1. CuAl2 in I4/mcm, Mn on Cu's site, θ phase structure, 96-site supercell: r2SCAN (remark: not checked against measurements) energy preference over Mn substituting on the Al sublattice, under Al-rich conditions 0.20 eV
2. MgZnO₂ (Pmc2₁) with Ge replacing 3.12% of the Mg atoms, a dopant density of 6.6×10²⁰ cm⁻³, ordered alloy, periodic array of neutral dopants, at the undoped r2SCAN lattice, no spin-orbit coupling: TASK on r2SCAN geometries (remark: not checked against measurements) calculated mean energy of the lowest impurity band in the gap above the valence band edge 0.28 eV, calculated bottom of the lowest dopant-induced band in the gap, with respect to the VBM 0.19 eV, calculated top of the lowest impurity band in the band gap, measured from the valence band maximum 0.38 eV, occupation of the lowest impurity band in the band gap 100 %, localisation on the Ge atom of the lowest in-gap impurity band 0.0 %, share on Ge's neighbours of the lowest impurity band in the gap 23 %
3. low-density amorphous InGaZnO₄ (4.75 g/cm³), O atom (bonded to 2 In and 1 Ga; 3.88 Å from the defect) at an O vacancy with one H 4.3 Å away (charge +1; as H on metal; the missing O was bonded to 2 In and 1 Ga; the metals nearest to the vacant site are Ga at 1.9 Å, In at 2.4 Å, In at 2.9 Å, Zn at 3.3 Å and Zn at 4.0 Å): LAK on r2SCAN geometries (remark: such values missed their lab check; a learned potential made the glass) C_Q(¹⁷O) 2.97 MHz
4. reaction Ru(Me-amd)2(CO)2* → Ru(CH3NC(CH3)NCH2)(Me-amd)(CO)2* + H* on Ru(10-15) precovered with 5.9 NH per nm², 1.69 nm² cell, Me-amd: N,N'-dimethylacetamidinate: harmonic transition-state theory on RPBE//rev-vdW-DF2 (remark: the layer rearranges into a higher form than its reference, and a lower one may exist; the search may have missed a lower arrangement of the layer; may be too fast, as any rise to the separated fragments isn't counted) log10 of the unblocked reaction probability per gas-surface encounter at 300 °C (no blocking by the layer) -28.9
5. Re in P63/mmc, Zr on Re's site: r2SCAN q_Bader(Zr) 1.49 e, μ(Zr) 0 μ_B, defect relaxation volume 6.6 Å^3, shortest zirconium-rhenium distance 2.82 angstrom
6. α-AlF3(01-12) at its fivefold site, reaction Al(OiPr)2* + F* + iPrOH(g) → Al(OiPr)3* + HF(g) at a top Al atom (originally bonded to 5 F), 1.92 nm² cell: HSE06-D3(BJ)//r2SCAN+rVV10 (remark: not checked against measurements; a state may be metastable) energy change on ligand uptake 0.74 eV
7. AlN, Li_Al–Ca_Al complex, charge -2, spin 1/2, about Cs symmetry, nucleus: Ca with 5 N at 2.16 to 2.78 Å, part of the defect, 2.16 Å from the atom with the most spin: HSE06 (remark: the isotropic part lacks core polarization) ⁴³Ca Fermi contact coupling -22.2 MHz, anisotropic ⁴³Ca hyperfine constant b (A∥ = a + 2b) -7.28 MHz
8. 3C-SiC in F4̄3m, Ni_Si center, charge -1, 3 unpaired electrons: r2SCAN + T-matrix (remark: not checked against measurements; the defect's scattering is probably a little low; a charged defect's resonance can depend on the cell's size; leaves out scattering by the defect's spin or reorientation) frequency of the lowest phonon-scattering resonance, sharp or broad, determined from scattering phase shifts 6.1 THz
9. monoclinic Ga₂O₃, Ge_Ga–C_O complex, charge 0, spin 1/2, on the Ga site with 4 O at a mean 1.84 Å and the O site with 3 Ga at a mean 1.87 Å, about C1 symmetry, nucleus: Ge with 3 O at 1.79 to 1.81 Å and 1 C at 1.83 Å, part of the defect, 1.83 Å from the atom with the most spin: PBEsol on HSE06 geometries (remark: the isotropic part lacks core polarization) ⁷³Ge isotropic HF parameter a 27.1 MHz, ⁷³Ge axial hyperfine parameter b (defined by A∥ = a + 2b) -1.41 MHz
10. reaction MoCp2Cl2* → MoCpCl2* + (Cp)* on Mo(110) precovered with 5.7 CH3 per nm², 1.75 nm² cell: rev-vdW-DF2 (remark: this method missed its lab check on clean surfaces' barriers; any barrier to entering the layer is left out; no saddle, and the path may rise further) peak energy of the proposed reaction pathway with respect to the gaseous reactant -0.38 eV
11. amorphous In-Ga-Zn-O (In:Ga:Zn = 2:2:1), O atom (neighbours Ga at 1.86 Å (which has 5 O), Ga at 1.90 Å (5 O), Zn at 2.02 Å (5 O)), defect-free, quenched sample 5, 1 eV broadening, energy scale calibrated to ZnO's measured peak: r2SCAN with half a core hole (remark: not checked against measurements; a learned potential made the glass) X-ray absorption cross-section σ at O K-edge peak 1 of 4 1.05 Mb, X-ray absorption cross-section σ at the 2nd of 4 O K-edge peaks 1.03 Mb, O K-edge XAS peak height (absolute cross section, 3rd of 4 peaks) 0.71 Mb, σ_peak (O K-edge, peak 4 of 4) 0.61 Mb
12. interstitial-type H defect near the interface of an orthorhombic Hf₀.₅Zr₀.₅O₂(100) layer on non-crystalline Al₂O₃, 0.1 Å into the amorphous Al2O3 from interface 1, bonded to 1 O at charge +1, bonded to 2 Al at charge -1: HSE06 (remark: one site in one model; shallow levels aren't counted; its depth differs with its charge) lowest-formation-energy charge state at the VBM of orthorhombic Hf₀.₅Zr₀.₅O₂ 1 e, lowest-formation-energy charge state at the CBM of orthorhombic Hf₀.₅Zr₀.₅O₂ -1 e
13. gaseous YCp2H, name: bis(cyclopentadienyl)hydridoyttrium: binary-encounter-Bethe (BEB) theory on Hartree-Fock orbitals with an ωB97M-V threshold (remark: not checked against measurements) maximum of the total ionization cross section σ_ion(E) for electron collisions 26.2 Å², electron kinetic energy at the ionisation cross-section peak (E_peak) 71 eV
14. C in Fd3̄m, Cᵢ center, charge +1, D2 but nearly D2d symmetry, local vibrational mode: the highest of 2, mainly a stretch of C-C: HSE06 at r2SCAN's lattice harm. freq. 1918 cm-1
15. orthorhombic (Pca2_1) HfO₂(001) ferroelectric capacitor with Mo(110) electrodes at zero bias, 8 cation planes thick, bcc Mo strained to fit the film, abrupt single-domain model, polarization counted from cubic fluorite, with 1 O added for each outermost cation at its top interface, polarized away from the top interface: PBEsol on r2SCAN+rVV10 geometries (remark: not checked against measurements) out-of-plane internal field E_int in the film (positive if parallel to the polarization) 0.3 MV/cm
16. zircon-type HfSiO₄, Si_Hf–N_O complex, charge 0, spin 1/2, about Cs symmetry, nucleus: Hf with 7 O at 2.11 to 2.25 Å and 1 N at 2.41 Å, 2.41 Å from the atom with the most spin: PBEsol on HSE06 geometries net unpaired spin inside the atomic Voronoi polyhedron -0.010 electrons